Simulation summary

Q: What does HSE06-D3(BJ)//r2SCAN+rVV10 give for the reaction O-H* + SiH2Cl2 → O-SiH2Cl* + HCl (first ligand exchange) on chlorinated α-Al2O3(0001) (5.1 nm⁻² terminal Cl, 5.1 nm⁻² bridging OH) (calculated in a cell of 1.37 square nanometers) (remark: r2SCAN+rVV10 missed its lab check on barriers)?
A: The activation barrier (from the adsorbed state) is 2.03 eV, the transition-state energy (relative to the separated reactants) is 1.69 eV, the reverse barrier (from an intermediate) is 0.43 eV and the overall barrier (largest rise from any state to a later one, desorption included) is 2.03 eV.

Q: What does r2SCAN ΔSCF on r2SCAN+rVV10 geometries give for a C atom (in C2H5; bonded to 3 H and C) of reacted GaEt3 (split into C4H10Ga (on O) and C2H5CuO (with CuO from the slab, with no bond to the surface)) on bare Cu2O(111) (coverage 0.81 per nm²) (remark: not checked against measurements; another termination may be more stable; the surface is metastable, as it has a lower form; includes a rearrangement of the slab; other products may be lower)?
A: The core-level C 1s binding-energy shift (relative to C bonded to 3 H and C in gaseous GaEt3) is -0.72 eV, the initial-state part of the C 1s shift (relative to C bonded to 3 H and C in gaseous GaEt3) is 0.81 eV and the final-state (screening) part of the C 1s shift (relative to C bonded to 3 H and C in gaseous GaEt3) is -1.53 eV.

Task: estimate the r2SCAN+rVV10//rev-vdW-DF2 result for HCOOH* → HCO* + OH* on the Ru(10-15) surface with 1.8 (Cp) nm⁻² preadsorbed (1.69 nm² of surface per periodic cell) (remark: the same calculation in rev-vdW-DF2 missed its lab check on clean surfaces' barriers; the clean surface's cell may differ in width).
Answer: energy of the transition state less that on the clean surface, both relative to the gas 0.13 eV

Task: estimate the DD-PBE0 on HSE06 geometries result for the complex formed by zinc at the gallium position and interstitial fluorine in GaN (gallium nitride) (charge -1, spin 1/2, about Cs symmetry, nucleus: Ga with 4 N at 1.94 to 1.96 Å, 1.94 Å from the atom with the most spin, mean of 2 alike).
Answer: quadrupole coupling eQVzz/h of ⁶⁹Ga 18.6 MHz and net spin on the atom (in its Voronoi cell) -0.006 electrons

Q: What does RPBE on rescaled PBEsol geometries give for the (2-1-10) surface of Co (cobalt) [No. 194] (miscut from (10-10), no reconstruction, short first interlayer spacing on the terrace, lowest-energy step-edge termination (PBEsol), minimum coordination number 7 at Co) (remark: not checked against measurements)?
A: The work function is 4.21 eV.
As measured, Co (phase not stated) has a work function of 5 eV (typical literature value).

Task: estimate the HSE06 + one-dimensional multiphonon theory result for the complex formed by carbon at the oxygen position and interstitial lithium in quartz (silica) [No. 154] (spin state with total moment 2 μB for defect charge +1 and 1 μB for defect charge 0, metastable form of the defect at charge 0) (remark: the pair isn't bound at some charges; such values missed their lab check badly, and real capture can be far faster).
Answer: direct multiphonon capture cross-section at 300 K (hole capture at charge 0) 1.1e-21 cm², direct multiphonon capture cross-section at 150 K (hole capture at charge 0) 5.6e-22 cm², direct multiphonon capture cross-section at 450 K (hole capture at charge 0) 4e-21 cm², direct multiphonon capture coefficient at 300 K (hole capture at charge 0) 6.4e-15 cm³/s and activation energy of the capture cross-section near 300 K (hole capture at charge 0) 0.06 eV

Task: estimate the ωB97X-D3(BJ) result for the gas-phase reaction MoH2Cp2 + SiH(NH2)3 → MoH3Cp + Si(NH2)3(cyclo[CHCHCHCHCH]) (second reactant: a molecular model of a hydride on nitride; surface modeled: silicon nitride).
Answer: Mo-H distance (new bond in the first product) 1.71 Å, Mo-H Mayer bond order (new bond in the first product) 0.91, Hirshfeld charge on the Mo in the first product 0.40 e, Si-C distance (new bond in the second product) 1.91 Å, Si-C Mayer bond order (new bond in the second product) 0.92 and Hirshfeld charge on the Si in the second product 0.45 e

Task: estimate the r2SCAN-D4//ωB97X-D3(BJ) result for the metathesis reaction ScBr3 + GeH4 → ScHBr2 + GeH3Br in the gas phase (remark: not checked against measurements).
Answer: reaction enthalpy at 298 K 157.5 kJ/mol